Calculated properties

Task: estimate the r²SCAN+U result for VPuLiF<sub>6</sub> in P-31c.
Answer: quadrupole coupling size (V) 0.302 MHz, highest NQR line (V) 0.065 MHz, field gradient Vzz (F) 4.15 ×10²¹ V/m² and field gradient's asymmetry (F) 0.73

Task: estimate the r²SCAN+rVV10 result for C<sub>17</sub>H<sub>17</sub>NO<sub>2</sub>S in P2<sub>1</sub>.
Answer: volume 9 Å³ per atom

Task: estimate the r²SCAN+rVV10 result for ScCuCaTe<sub>3</sub> in Pnma.
Answer: mean Bader basin volume (Ca) 15.0 Å³, mean Bader basin volume (Cu) 15.3 Å³, mean Bader basin volume (Sc) 11.8 Å³ and mean Bader basin volume (Te) 38.5 Å³

Task: estimate the DFT-r2SCAN result for Ba2IrAgZn6 in Fm-3m.
Answer: mean Bader basin volume (Ba) 28.7 Å³, mean Bader basin volume (Ir) 26.6 Å³, mean Bader basin volume (Ag) 23.6 Å³ and mean Bader basin volume (Zn) 21.7 Å³